Computed values

| compound | space group | theory | DOS within ~0.4 eV of E_F [states/eV per atom] |
|---|---|---|---|
| CSi3 | P3m1 | PBEsol | 0.216 |